{"formula": "YSi2", "sg": "P6/mmm, No. 191", "case": "(11-20) slab, 10.2 Å thick film", "xc": "PBEsol", "surface energy γ [J/m²]": 0.75}